{"compound": "tetragonal Sc₂InN₃", "space_group": "I4/mmm", "method": "DFT-PBEsol", "wavenumber of the lowest-lying optical phonon at the Brillouin zone centre (negative if imaginary) [cm^-1]": 133.3}
{"compound": "Si2GeSn", "space_group": "P-4m2", "system": "-1% uniaxial strain along [001]", "method": "DFT-PBEsol", "wavenumber of the lowest-lying optical phonon at the Brillouin zone centre (negative if imaginary) [cm^-1]": 69.82}
{"compound": "4H-silver", "space_group": "P6₃/mmc", "method": "GFN1-xTB (tight binding)", "wavenumber of the lowest-lying optical phonon at the Brillouin zone centre (negative if imaginary) [cm^-1]": 44.53}
{"compound": "orthorhombic TaRe", "space_group": "Cmmm", "method": "PET-OMat-S (machine-learned potential)", "wavenumber of the lowest-lying optical phonon at the Brillouin zone centre (negative if imaginary) [cm^-1]": 132.1}